First-principles data

| formula | space group | case | theory | result |
|---|---|---|---|---|
| tetragonal ZrSiSe$_4$ | I4$_1$/amd, no. 141 | - | r2SCAN | Debye temperature from elastic wave velocities 303.6 K |
| TiIrCoAl | F-43m | - | PBEsol | Debye temperature from elastic wave velocities 432.7 K |
| tetragonal Cd$_4$SSe$_2$Te | I$\bar{4}$2m, no. 121 | - | AM05 | Debye temperature from elastic wave velocities 178.0 K |
| tetragonal Tl$_2$MnSnTe$_4$ | I$\bar{4}$2m, no. 121 | - | HSE06 | Debye temperature from elastic wave velocities 135.6 K |
| rhombohedral CaLa$_2$SiO$_6$ | R$\bar{3}$, no. 148 | - | r2SCAN | Debye temperature from elastic wave velocities 469.2 K |
| La3Au3Sb2AsH3 | R3 | - | r2SCAN | Debye temperature from elastic wave velocities 262.6 K |
| orthorhombic TaWCo$_3$Ni$_3$ | Amm2, no. 38 | - | HSE06 | Debye temperature from elastic wave velocities 464.1 K |
| orthorhombic NbRu$_4$Al$_3$ | Cmmm, no. 65 | - | PBEsol | Debye temperature from elastic wave velocities 506.8 K |
| orthorhombic Ti$_4$CdAg | Pmmn, no. 59 | - | HSE06 | Debye temperature from elastic wave velocities 349.6 K |
| orthorhombic SrCaGeO$_4$ | Cmcm, no. 63 | - | r2SCAN | Debye temperature from elastic wave velocities 587.4 K |
| orthorhombic HfMo$_5$ | Cmmm, no. 65 | on the lattice of VMo5 | r2SCAN | Debye temperature from elastic wave velocities 442.4 K |
| tetragonal CuGa$_2$PSe$_2$ | I$\bar{4}$m2, no. 119 | - | PBEsol | Debye temperature from elastic wave velocities 317.6 K |
| tetragonal Al$_4$GeSb$_2$Se | I$\bar{4}$2m, no. 121 | - | PBEsol | Debye temperature from elastic wave velocities 304.0 K |
| orthorhombic PdCu$_4$ | Immm, no. 71 | - | PBEsol | Debye temperature from elastic wave velocities 340.3 K |
| monoclinic Ge$_3$STe$_2$ | Cm, no. 8 | - | PBEsol | Debye temperature from elastic wave velocities 258.3 K; directional harmonic mean hole mass ⟨1/m$_h$*⟩⁻¹ 0.080 m_e |
| orthorhombic CsAuHgSe$_2$ | Cmme, no. 67 | - | r2SCAN | Debye temperature from elastic wave velocities 100.9 K |
| orthorhombic Hf$_2$ZrTi$_3$Sn$_3$ | Amm2, no. 38 | - | PBEsol | Debye temperature from elastic wave velocities 312.2 K |
| Ti2Ag3 | Cmcm | - | PET-OMat-S (machine-learned potential) | Debye temperature from elastic wave velocities 272.6 K |
| hexagonal SrIn | P6$_3$/mmc, no. 194 | - | r2SCAN | Debye temperature from elastic wave velocities 173.2 K |
| PdCo2RhO6 | R3 | R3 order with 50% unlike pairs | CHGNet 0.3.0 (machine-learned potential) | Debye temperature from elastic wave velocities 379.0 K |
| tetragonal CaYSe$_2$ | P4/mmm, no. 123 | - | SevenNet-l3i5 (machine-learned potential) | Debye temperature from elastic wave velocities 265.9 K |
| Sn4P5 | C2/m | - | PBEsol | Debye temperature from elastic wave velocities 250.2 K |
| TaMoIrRh | Pmmm | on the lattice of WMoIrRh | r2SCAN | Debye temperature from elastic wave velocities 406.2 K |
| CaPbTeO6 | P312 | on the lattice of SrPbTeO6 | r2SCAN | Debye temperature from elastic wave velocities 330.5 K |